DFT results

Crystal	Symmetry	Case	Functional	Remark	Result
NbZn<sub>6</sub>Zr	#123	-	TM	-	DOS near E<sub>F</sub> (about ±0.4 eV) 0.527 states/eV per atom
Hf3Co2Zn3	P31m	-	LDA	-	DOS near E<sub>F</sub> (about ±0.4 eV) 0.677 states/eV per atom
GaPtSr	#194	Ga-site Hg, 1-in-8 replacement	HISS	-	DOS near E<sub>F</sub> (about ±0.4 eV) 0.450 states/eV per atom
InPd<sub>3</sub>	#221	In-site Sr, 1-in-8 replacement	optPBE-vdW	-	DOS near E<sub>F</sub> (about ±0.4 eV) 0.776 states/eV per atom
PSb<sub>3</sub>Zr<sub>5</sub>	#193	neutral P vacancy defect, simulation box of 36 atoms	r2SCAN+SOC	-	DOS near E<sub>F</sub> (about ±0.4 eV) 0.527 states/eV per atom
ordered Cd<sub>0.875</sub>Zn<sub>0.125</sub>O	#123	-	optPBE-vdW	doubtful: the average over energy may be far from the value at the Fermi level itself, and can even change the other way	DOS near E<sub>F</sub> (about ±0.4 eV) 0.212 states/eV per atom
Ni3PtSi4Ge4	I4/mmm	-	r2SCAN+rVV10	-	DOS near E<sub>F</sub> (about ±0.4 eV) 0.301 states/eV per atom
HfNi9Si2	P4/mmm	neutral Hf-on-Si antisite, 48-atom cell	r²SCAN	-	DOS near E<sub>F</sub> (about ±0.4 eV) 0.500 states/eV per atom
Cu<sub>2</sub>Hf<sub>3</sub>Zn<sub>3</sub>	#189	neutral Cu on the Zn site, simulation box of 24 atoms	r²SCAN	-	DOS near E<sub>F</sub> (about ±0.4 eV) 0.713 states/eV per atom
AsLa<sub>4</sub>S<sub>2</sub>Sn	#10	As-site Si, 1-in-4 replacement	r²SCAN	-	DOS near E<sub>F</sub> (about ±0.4 eV) 0.312 states/eV per atom
Au3CuIn2	P4mm	Ga substituting for In (next to 6 Au and 4 Cu), 1 in 8	PBEsol	-	DOS near E<sub>F</sub> (about ±0.4 eV) 0.332 states/eV per atom
Hf<sub>3</sub>Mg<sub>8</sub>Pb<sub>4</sub>Zr	#139	-	LDA	-	DOS near E<sub>F</sub> (about ±0.4 eV) 0.511 states/eV per atom
GaMoTa<sub>2</sub>	#123	-	r2SCAN+rVV10	-	DOS near E<sub>F</sub> (about ±0.4 eV) 0.528 states/eV per atom
Fe<sub>3</sub>Sb<sub>8</sub>Zn	#10	Sb-site Si (site 2 of 4), 1-in-16 replacement	r²SCAN	-	DOS near E<sub>F</sub> (about ±0.4 eV) 0.443 states/eV per atom; spin polarization P close to the Fermi level -29.62 %; total spin moment m<sub>s</sub> of the cell 8.402 Bohr magnetons; largest atomic spin magnetic moment 1.891 Bohr magnetons
Ba5V5O14	P-3m1	As substituting for O (2-fold site), 1 in 14	WC	-	DOS near E<sub>F</sub> (about ±0.4 eV) 0.290 states/eV per atom; spin polarization P close to the Fermi level 70.62 %; total spin moment m<sub>s</sub> of the cell 5.972 Bohr magnetons; largest atomic spin magnetic moment 1.933 Bohr magnetons
Au<sub>3</sub>CuGa<sub>4</sub>Sr<sub>2</sub>	#21	-	AM05	-	DOS near E<sub>F</sub> (about ±0.4 eV) 0.456 states/eV per atom
Ga<sub>2</sub>Nb<sub>2</sub>Ti	#127	Ti-site Zr, 1-in-6 replacement	r2SCAN+SOC	-	DOS near E<sub>F</sub> (about ±0.4 eV) 0.704 states/eV per atom
Ti2Mo4Si5	C2/c	neutral Mo vacancy (8-fold site), 44-atom cell	r2SCAN+SOC	-	DOS near E<sub>F</sub> (about ±0.4 eV) 0.549 states/eV per atom
AgMnS<sub>4</sub>Ti	#74	Ag-site Pb, 1-in-4 replacement	vdW-DF2	-	DOS near E<sub>F</sub> (about ±0.4 eV) 0.562 states/eV per atom; total spin moment m<sub>s</sub> of the cell 0.015 Bohr magnetons; largest atomic spin magnetic moment 3.321 Bohr magnetons
CuO	#131	O-site Si, 1-in-16 replacement	r2SCAN+rVV10	-	DOS near E<sub>F</sub> (about ±0.4 eV) 0.506 states/eV per atom
AlB<sub>2</sub>	#191	Al-site As, 1-in-18 replacement	MS0	-	DOS near E<sub>F</sub> (about ±0.4 eV) 0.106 states/eV per atom
V3GaN	Cmcm	neutral V vacancy (site 1 of 2), 30-atom cell	HISS	-	DOS near E<sub>F</sub> (about ±0.4 eV) 0.419 states/eV per atom
Au<sub>2</sub>CrPd<sub>3</sub>	#10	Cr-site Fe, 1-in-4 replacement	optPBE-vdW	-	DOS near E<sub>F</sub> (about ±0.4 eV) 0.875 states/eV per atom; spin polarization P close to the Fermi level -26.88 %; total spin moment m<sub>s</sub> of the cell 0.408 Bohr magnetons; largest atomic spin magnetic moment 3.242 Bohr magnetons
OSn<sub>2</sub>Zr<sub>6</sub>	#128	-	r2SCAN+SOC	-	DOS near E<sub>F</sub> (about ±0.4 eV) 0.638 states/eV per atom
B2 CuPd	#221	Cu-site Si, with 25% silicon	PBEsol	-	DOS near E<sub>F</sub> (about ±0.4 eV) 0.385 states/eV per atom
Co3Ga2Al	P4/mmm	neutral N interstitial, 24-atom cell	BEEF-vdW	-	DOS near E<sub>F</sub> (about ±0.4 eV) 0.511 states/eV per atom; spin polarization P close to the Fermi level 14.96 %; total spin moment m<sub>s</sub> of the cell 4.393 Bohr magnetons; largest atomic spin magnetic moment 0.652 Bohr magnetons
W	-	substitutional Bi, 1-in-32 replacement	revTPSS	-	DOS near E<sub>F</sub> (about ±0.4 eV) 0.489 states/eV per atom
CCoLa<sub>2</sub>Mg	#123	Co-site Fe, 1-in-6 replacement	HSE12s	-	DOS near E<sub>F</sub> (about ±0.4 eV) 0.536 states/eV per atom
Au	Im-3m	-	r²SCAN	-	DOS near E<sub>F</sub> (about ±0.4 eV) 0.271 states/eV per atom
PTeY<sub>2</sub>	#160	Y-site Zr (3-fold site), 1-in-14 replacement	LDA	-	DOS near E<sub>F</sub> (about ±0.4 eV) 0.420 states/eV per atom
Au<sub>4</sub>Ba<sub>3</sub>	#148	-	optB88-vdW	-	DOS near E<sub>F</sub> (about ±0.4 eV) 0.535 states/eV per atom
Co<sub>2</sub>Y<sub>6</sub>Zn	#71	-	vdW-DF2	-	DOS near E<sub>F</sub> (about ±0.4 eV) 1.018 states/eV per atom